Computed values

When Sc3MnCu2Pb3 (Amm2, #38) is calculated with N12 (remark: doubtful: it includes the strain energy of another functional's geometry), the energy of mixing from ScCuPb and ScMnPb in the P-62m structure is 27.66 meV/atom. We ran PET-OMat-S (machine-learned potential) on Sc3Mn2CuPb3 (Amm2, #38) (remark: doubtful: the cell and its end members may not have kept one structure) and found that its energy of mixing from ScCuPb and ScMnPb in the P-62m structure is 8.146 meV/atom.